DFT results

We ran rev-vdW-DF2 on N-precovered Rh(111) (4.0 N per nm²) with adsorbed CCHCHCHCCHCHC (slab area 1.01 × 10⁻¹⁴ cm² per cell) (remark: the layer rearranges into a higher form than its reference, and a lower one may exist) and found that its shortest adsorbate-to-substrate C–Rh bond distance is 1.93 Å and its longest C-C bond length in the adsorbate is 1.45 Å.
When a Ga atom (bonded to 4 O; 3.63 Å from the defect) at an O vacancy holding one H (charge -1; as H on metal; the missing O was bonded to 1 In and 2 Ga; nearest metals Ga at 1.5 Å, Zn at 1.6 Å, Zn at 2.3 Å, Ga at 2.5 Å and Ga at 3.0 Å) in InGaZnO4 (amorphous) is calculated with r²SCAN (remark: not checked against measurements; a learned potential made the glass; metals trap two of the electrons, and in HSE06 such forms are almost never as stable as charge +1; without the cell's charged background, about 0.2 eV higher per unit of positive charge; with the core hole its sign may differ), the initial-state Ga 1s core-level shift (CLS) from the mean Ga binding energy in the defect-free film is 0.42 eV and the Ga 1s binding energy shift without final-state effects, relative to the same atom in the absence of the defect is 0.27 eV.
We ran RPBE-D3//r²SCAN+rVV10 on BuOH adsorbed on diamond(100)-(2×1), with one H on each dimer atom (intact molecule, surface coverage 0.99 nm^-2) (remark: not checked against measurements) and found that its adsorption energy (negative if bound) is -0.39 eV.
When interstitial H diffusion in titanium trialuminide (TiAl3) (I4/mmm) is calculated with PBEsol on rescaled r²SCAN geometries (remark: not checked against measurements), the diffusion barrier in the (001) plane without zero-point correction is 0.47 eV and the activation energy for migration in the (001) plane including r2SCAN zero-point energy is 0.48 eV.
We ran LDA on Lu-doped polar orthorhombic Hf0.5Zr0.5O2 (Pca2₁) with Lu on 6.25% of cation sites and charge-compensating vacancies on 1.56% of O sites (single-domain (001) epitaxial film at -2% in-plane biaxial strain, single Hf15Zr15Lu2O63 SQS, 1 ∥ long axis, 3 ∥ polarization defined relative to the fluorite phase) (remark: not checked against measurements) and found that its piezoelectric tensor component e33 is -0.93 C/m², its piezoelectric tensor component e31 is -0.30 C/m², its piezoelectric tensor component e32 is -1.57 C/m², its piezoelectric tensor component e15 is 0.07 C/m² and its piezoelectric tensor component e24 is 0.88 C/m².
We ran r²SCAN+rVV10 on one Kr atom in a-SiO2 with a low mass density (remark: not checked against measurements; the glass is a bond-switching model) and found that its median percolation barrier for permeation through 5 glass cells, each measured from the free gas is 0.12 eV, its ZPE-corrected permeation barrier (highest point on the lowest-barrier path through the glass, relative to the free gas, median of 5 cells) is 0.14 eV, its median diffusion barrier over 5 cells (highest point on the lowest-barrier path through the glass, relative to the lowest-energy site) is 0.45 eV and its E_top − E_site for diffusion, ZPE included (highest point of the easiest path through the glass above the lowest-energy site, 5-cell median) is 0.46 eV.
When the reaction Mo(C6H6)2 → C12H11Mo* + H* (by C-H scission) at a full inhibitor layer of bis(dimethylamino)dimethylsilane (bound by SiMe2(NMe2)2 → SiC4H12N* + C2H6N*; 1.3 per nm²) on clean W(110) surface (at a gas pressure of 10 Pa, in a 1.48 nm² simulation cell) is calculated with transition-state theory on r²SCAN+rVV10 (remark: not checked against measurements; a structure isn't fully relaxed; the inhibitors move aside, over an unknown barrier; with estimated vibrations), the base-10 logarithm of the reactive sticking coefficient, 250 °C is -6.8.
When the reaction Al* + 3 F* + CH4(g) → Al vacancy + AlF2(CH3)(g) + HF(g) at a top Al atom (originally bonded to 2 O and 2 F) on amorphous Al2O3 surface with an F coverage of 7.2 nm⁻² (periodic surface cell, 1.11 nm² in area) is calculated with RPBE//r²SCAN+rVV10 (remark: r2SCAN+rVV10 missed its lab check on which materials etch; one patch of a glass that a learned potential made; the surface is metastable, as it has a lower form), the total reaction energy per atom removed is 3.38 eV.
When the gas-phase dissociative electron attachment e⁻ + Hf(OMe)4(OH2) → Hf(OMe)3(OH2) + OCH3⁻ is calculated with B2GP-PLYP-D3(BJ)//ωB97X-D3(BJ) (remark: not checked against measurements), the reaction threshold energy from thermochemistry at 0 K is 3.73 eV.
We ran HSE06+rVV10 on r²SCAN+rVV10 geometries on an Cu adatom on substrate-free graphene with a 5/7-ring tilt grain boundary of misorientation 21.8° (remark: not checked against measurements) and found that its Eb for penetration through the sheet, from the landing site is 5.72 eV.
We ran PBEsol on cobalt metal (Co) (Fm-3m) and found that its bulk density of states at the Fermi energy is 1.17 states/(eV atom).
We ran CCSD(T)//ωB97X-D3(BJ) on the gas-phase dissociative electron attachment e⁻ + AlMe2(NCO) → AlMe2⁻ + NCO (remark: not checked against measurements) and found that its reaction threshold energy from thermochemistry at 0 K is 4.52 eV.
We ran ωB97M-V//r²SCAN+rVV10 on the reaction Sc* + 3 F* + Sn(acac)2(g) → Sc vacancy + ScF2(acac)(g) + SnF(acac)(g) at a top Sc atom (originally bonded to 5 F) on ScF3(100) at its fivefold site (1.62 nm² cell) (remark: r2SCAN+rVV10 missed its lab check on which materials etch; the vacancy's form may be peculiar to r2SCAN+rVV10) and found that its total reaction energy per atom removed is 4.34 eV.
When gaseous CaF2 (name: calcium difluoride) is calculated with binary-encounter-Bethe (BEB) theory on Hartree-Fock orbitals with an ωB97M-V threshold (remark: not checked against measurements), the maximum total EI cross section is 5.24 Å² and the electron energy at the peak of the ionisation cross section is 95 eV.
We ran transition-state theory on optB88-vdW//r²SCAN+rVV10 on the reaction [C2F3O2]* + Hf(NMe2)4 → NMe2* + [C2F3O2]Hf(NMe2)3* (Hf(NMe2)4 = tetrakis(dimethylamido)hafnium) at a full inhibitor layer of CF3COOH (bound by CF3COOH + OH* → C2O2F3* + H2O; 4.2 per nm²), less one molecule per cell, on amorphous HfO2 with 6.7 OH per nm² (1.19 nm² cell, gas at 10 Pa) (remark: not checked against measurements; from a constrained structure, not a true saddle; in the adsorbed product the ligand only bridges to the surface; one patch of a glass that a learned potential made; the constraint may raise the top; the product can fall back, so it assumes a further step that takes 1 s; with estimated vibrations) and found that its log10(r_net / s⁻¹) per site at 150 °C, competing reactions neglected is -13.1, its log10(r_net / s⁻¹) per site at 250 °C, competing reactions neglected is -14.5 and its log10(r_net / s⁻¹) per site at 350 °C, competing reactions neglected is -15.5.
We ran harmonic transition-state theory on optB88-vdW//rev-vdW-DF2 on the reaction iPr-dad* → CH3CH(CH3)NCHCHNC(CH3)CH3* + H* on Ni/Si-terminated NiSi(111) (iPr-dad: 1,4-diisopropyl-1,4-diazabutadiene) (remark: the same calculation in rev-vdW-DF2 missed its lab check on barriers) and found that its log₁₀ of the surface reaction probability per collision from the gas phase at 300 °C is 0.0.
We ran HISS on interstitial H near the interface of amorphous Al2O3 on amorphous InGa3Zn2O8 (2.4 Å into the amorphous Al2O3 from interface 2, bonded to 1 O at charge +1, bonded to 2 Al at charge -1) (remark: one site in one model; shallow levels aren't counted) and found that its stable defect charge from VBM to CBM of amorphous InGa3Zn2O8 is 1 e.
We ran r²SCAN + T-matrix and Boltzmann transport on the point defect B_i in wurtzite aluminium nitride (+3 charge state, 1 × 10²⁰ defects per cm³, excluding phonon scattering by free carriers) (remark: this method missed its lab check on dopants that give free carriers; the defect's scattering is probably a little low) and found that its 300 K lattice thermal conductivity k⊥c is 136 W m⁻¹ K⁻¹ and its lattice thermal conductivity along the c axis at 300 K is 134 W m⁻¹ K⁻¹.
We ran r²SCAN on the Σ59 (7-13)[11-2] symmetric tilt grain boundary in rock-salt TiC and found that its largest interstitial void radius, measured to the nearest nucleus is 2.03 Å.
When the reaction CH3C(C)CH* → CH3CC* + CH* on Si-terminated Mo5Si3(110) is calculated with RPBE//rev-vdW-DF2 (remark: not checked against measurements), the reaction energy at infinite separation of the adsorbed species is -0.02 eV.
When the H_i–O_i pair in β-trisilicon tetranitride (P63/m) (charge state +1) is calculated with r²SCAN (remark: such values missed their lab check), the initial-state N 1s BE shift vs. pristine bulk (one atom, 3.0 Å from defect center) is 0.47 eV, the initial-state N 1s BE shift vs. pristine bulk (one atom, 3.1 Å from defect center) is 0.46 eV, the initial-state N 1s BE shift vs. pristine bulk (one atom, 3.2 Å from defect center) is 0.71 eV, the initial-state N 1s BE shift vs. pristine bulk (one atom, 3.9 Å from defect center) is 0.75 eV, the initial-state N 1s BE shift vs. pristine bulk (one atom, 4.2 Å from defect center) is 0.72 eV and the initial-state N 1s BE shift vs. pristine bulk (one atom, 4.4 Å from defect center) is 0.72 eV.
When an O vacancy with added Cl near the interface of amorphous SiO2 on amorphous InGaZnO4 (0.8 Å into the amorphous InGaZnO4 from interface 1) is calculated with HSE06 (remark: one site in one model), the total spin magnetization in charge state +2 is 1 μ_B, the shortest interatomic distance from the Cl atom to a bonded neighbour, Si, charge state +2 is 2.14 Å, the Q(Cl) from IAO analysis, charge state +2 is -0.18 e and the largest Hirshfeld atomic magnetic moment, on O, in charge state +2 is 0.63 μ_B.
We ran RPBE ΔSCF on r²SCAN+rVV10 geometries on a Si atom (bonded to 4 Mo of the surface) of reacted SiH2I2 (split into Si (on Mo), 2 × H (on Mo) and 2 × I (on Mo)) on clean Mo(110) surface (adsorption density 0.89 nm⁻²) (remark: not checked against measurements; other products may be lower) and found that its Si 2p3/2 XPS chemical shift vs. Si bonded to 2 H and 2 I in SiH2I2 vapor with the adsorbate-free surface's work function added is -5.14 eV.
When the second intermediate in the aqueous cleavage of the Si-Si bond of SiH(OH)2-SiH3 (a cluster model of silicon) by HF2⁻ (3 further explicit waters, etchant at 1 mol/L, associative path; at this point: with the bond broken and a new group on the center) is calculated with B3LYP-D4/C-PCM, the d(Si–Si) for the bond to the leaving group is 4.234 Å, the interatomic distance between Si and F in the new bond is 1.628 Å and the angle between the newly bound group and the leaving group at the reaction center is 86 degrees.